Simulation summary

With LDA, we obtain for Cs3PSeS2 [No. 9] (remark: doubtful: it includes the strain energy of another functional's geometry) a formation energy of -1.00 eV/atom.

With PBEsol, we obtain for La2Pt3Hg3 [No. 38] (-1.6% biaxial strain in the (001) plane) a volume of 22.0 Å³/atom.

Calculations on Zr4P [Pm-3m] with PET-OMat-S (machine-learned potential) yield a bulk modulus of 101 GPa.

With LAK, we obtain for NiCuAl2 [No. 123] a calculated band gap of 0.00 eV.

With PBEsol, we obtain for In6NP4As [P3m1] an elastic constant C44 of 26.39 GPa, a Poisson's ratio (Hill average) of 0.314, a Vickers hardness (empirical estimate) of 4.386 GPa, a longitudinal speed of sound in a polycrystal of 4.549 km/s, a transverse speed of sound in a polycrystal of 2.369 km/s and an elastic Debye temperature of 273.2 K.

With r2SCAN+D3(BJ), we obtain for Cu2Te [Cmcm] a volume of 19.1 Å³/atom.

With LDA, we obtain for CdHgSSe [No. 156] a volume of 25.8 Å³/atom.

Calculations on KTaO3 (potassium tantalate) [No. 221] with HSE06 yield a Poisson's ratio (Hill average) of 0.235, a longitudinal speed of sound in a polycrystal of 7.522 km/s, a transverse speed of sound in a polycrystal of 4.429 km/s and an elastic Debye temperature of 626.6 K. In the lab, it shows a Poisson's ratio of 0.27 and a Debye temperature of 594 K (cubic perovskite, from elastic constants, low-temperature limit).

Calculations on MnCu2Ga [No. 123] with PBEsol yield a lattice constant a of 3.598 Å, a lattice constant c of 3.770 Å, a density of 8.567 g/cm³ and a mean distance to the nearest neighbour of 2.544 Å.

With B3LYP, we obtain for Li2SrNb2O7 [I4/mmm] a calculated smallest direct gap of 3.793 eV.

Calculations on CClSb [I4mm] (at 1.5 GPa) with r2SCANh yield a calculated band gap of 2.42 eV.

With revTPSS, we obtain for IrMoO5 [No. 51] a density of states within about 0.4 eV of the Fermi level of 0.362 states/eV per atom.

Calculations on NbCr3C4 [Pm-3m] (-3% biaxial strain in the (001) plane) with PBEsol yield a volume of 8.7 Å³/atom.

With optB86b-vdW+U+SOC, we obtain for La2NiZn3 [Pmm2] a density of states within about 0.2 eV of the Fermi level of 0.820 states/eV per atom.

With optPBE-vdW, we obtain for IrCo5Ag2 [Amm2] (+1% uniaxial strain along [001]) a density of states within about 0.2 eV of the Fermi level of 1.190 states/eV per atom, a spin polarisation near the Fermi level of -67.13 % and a largest spin moment on one atom of 1.794 μB.

With MACE-MPA-0 (machine-learned potential), we obtain for La4AlSiNO8 [No. 14] a shear modulus (Hill average) of 51.93 GPa, a Young's modulus (Hill average) of 135.7 GPa, a Poisson's ratio (Hill average) of 0.306, a longitudinal speed of sound in a polycrystal of 5.937 km/s, a transverse speed of sound in a polycrystal of 3.138 km/s and an elastic Debye temperature of 416.2 K.